DFT results

We ran r2SCAN molecular dynamics on the recoil ejection of WH from the surface of initially bare W(110), then modified (added H: 3.5 per nm²) (kick along the outward normal to the group WH as a whole with ligands that it shared with its neighbours, which has 10 W-W and 2 H-W bonds to the surface and whose W lies 1.06 Å below the highest atom, 0.85 nm² cell at 0 K, one trajectory after a recoil of 10.88 eV) and found that its ejection angle from the surface normal as the W clears the surface is 21 degrees, its kinetic energy of the outgoing tungsten atom transverse to the surface normal as it comes free is 0.05 eV, its kinetic energy Ek of the slab as the tungsten atom comes free of the surface is 0.42 eV and its greatest atomic displacement in the substrate at the instant the recoiling W escapes is 0.36 Å.
When the recoil ejection of HfCl from the surface of rearranged form of bare monoclinic HfO2(001), then modified (added HCl: 2.8 per nm²) (1.06 nm² cell, 0 K, one simulation of a 17.85 eV kick along the outward normal to the whole HfCl unit, which is anchored by 5 Hf-O bonds and whose Hf sits 2.05 Å below the top atom) is calculated with r2SCAN molecular dynamics, the ejection angle from the surface normal as the HfClO(OH) clears the surface is 35 degrees, the translational kinetic energy of HfClO(OH) parallel to the surface at the moment of escape is 0.70 eV, the kinetic energy of the HfClO(OH) group about its centre of mass as it comes free is 0.76 eV, the slab kinetic energy as HfClO(OH) clears the surface is 1.87 eV and the largest slab-atom displacement at the moment the ejected HfClO(OH) comes clear is 2.43 Å.
We ran r2SCAN molecular dynamics on the recoil ejection of SiF3 from the surface of Si0.5Ge0.5(100)-(2×1), with one H on each dimer atom, then modified (added HF: 4.9 per nm²) (kick along the outward normal to the group SiF3 as a whole, which has 1 Si-Ge bond to the surface and whose Si lies 1.44 Å below the highest atom, 1.22 nm² cell at 0 K, one trajectory after a recoil of 4.797 eV) (remark: may be off, as the trajectory didn't conserve energy well) and found that its ejection angle from the surface normal as the SiF3(GeH2) clears the surface is 64 degrees, its translational kinetic energy of SiF3(GeH2) parallel to the surface at the moment of escape is 0.57 eV, its kinetic energy of the SiF3(GeH2) group about its centre of mass as it comes free is 0.40 eV, its slab kinetic energy as SiF3(GeH2) clears the surface is 0.68 eV and its largest slab-atom displacement at the moment the ejected SiF3(GeH2) comes clear is 1.08 Å.